Calculated properties

r2SCAN meta-GGA run on LiAl16Te8S16 (space group Cm), (112) surface plane finished: surface energy = 0.50 J/m²
r2SCAN meta-GGA run on VZn3Ga3 (space group R-3m), (10-11) surface plane finished: surface energy = 1.16 J/m²
r²SCAN+rVV10 run on HgCd3Te4 (space group P-43m), (110) surface finished: surface energy = 0.34 J/m²
r²SCAN+rVV10 run on VMnP (space group Pnma), (013) surface plane finished: surface energy = 2.27 J/m²
r2SCAN meta-GGA run on W2Pb (space group I4/mmm), (001) surface plane finished: surface energy = 0.28 J/m²
r2SCAN meta-GGA run on cobalt monoarsenide (CoAs) (space group Pnma), (210) surface plane finished: surface energy = 1.05 J/m²
r2SCAN meta-GGA run on Ba12Zn12PdZrS28 (space group I4/m), (211) surface plane (remark: may be polar) finished: surface energy = 0.56 J/m²
r2SCAN meta-GGA run on Zn7Be24GeTe32 (space group Cm), (100) surface plane finished: surface energy = 0.33 J/m²
DFT (PBEsol) run on CaNiGa (space group P4/nmm), (001) surface plane, no spin finished: surface energy = 0.47 J/m²
r²SCAN+U+rVV10 run on (VO)2(SO4)2·H2O (space group P-1), (001) surface plane finished: surface energy = 0.23 J/m²
r2SCAN meta-GGA run on Nd2Ru5B4 (space group Fmmm), (021) surface plane finished: surface energy = 2.06 J/m²
r2SCAN meta-GGA run on MnAlSi (space group P4/nmm), (111) surface plane finished: surface energy = 1.49 J/m²
DFT (PBEsol) run on NaMo3O2N2 (space group P21/m), (001) surface plane finished: surface energy = 4.01 J/m²
r²SCAN+rVV10 run on MgIn3As3Te (space group R3m), (02-21) surface plane (remark: may be polar) finished: surface energy = 0.76 J/m²
r2SCAN meta-GGA run on CoGa4 (space group R-3m), (10-10) surface plane, no spin (remark: perhaps lowered by a distortion) finished: surface energy = 0.99 J/m²
DFT (PBEsol) run on ReB3 (space group P-6m2), (10-10) surface finished: surface energy = 3.29 J/m²
r2SCAN meta-GGA run on Mo2NiRu (space group I4/mmm), (111) surface plane, no spin finished: surface energy = 2.99 J/m²
r²SCAN+rVV10 run on Rh3SbTe2 (space group Cmcm), (190) surface plane (remark: perhaps lowered by a distortion) finished: surface energy = 0.91 J/m²
r2SCAN meta-GGA run on tungstia (WO3) (space group P21/c), (110) surface plane (remark: perhaps lowered by a distortion) finished: surface energy = 0.60 J/m²
r2SCAN meta-GGA run on SrCoGa6 (space group P4/mmm), (211) surface plane, no spin finished: surface energy = 1.02 J/m²
r2SCAN meta-GGA run on Y3Zr2Sn3 (space group P63/mcm), (11-20) surface plane finished: surface energy = 1.47 J/m²
r²SCAN+rVV10 run on Cs2Cu2MgI6 (space group P21/m), (10-1) surface plane finished: surface energy = 0.16 J/m²
r²SCAN+rVV10 run on Pd7PtIn2Al2 (space group Pm), (100) surface plane finished: surface energy = 1.70 J/m²
r2SCAN meta-GGA run on Cu2GaAlTe4 (space group Pmn21), (010) surface plane finished: surface energy = 0.19 J/m²
r2SCAN meta-GGA run on MoGaAl (space group I41/amd), (118) surface plane finished: surface energy = 2.11 J/m²
r2SCAN meta-GGA run on Ta5Ag (space group Cmmm), (110) surface finished: surface energy = 2.31 J/m²
r2SCAN meta-GGA run on Sc2TiAl6 (space group I41/amd), (100) surface plane finished: surface energy = 1.50 J/m²
r2SCAN meta-GGA run on Zr12Au4C9Bi6 (space group P31m), (0001) surface finished: surface energy = 0.08 J/m²
r2SCAN meta-GGA run on Pt14CuGe (space group P4/mmm), (101) surface plane finished: surface energy = 1.60 J/m²
r2SCAN meta-GGA run on Y2AcSeS3 (space group Cmcm), (130) surface plane finished: surface energy = 0.64 J/m²
r2SCAN meta-GGA run on Sr2Zr5N8 (space group C2/m), (112) surface plane finished: surface energy = 0.98 J/m²
r²SCAN+rVV10 run on Sc2ZrN2 (space group R-3m), (01-18) surface plane finished: surface energy = 1.70 J/m²